First-principles data

Crystal; Space group; Method; Computed direct band gap [eV]
lithium potassium sulfate; P63; HSE06; 7.36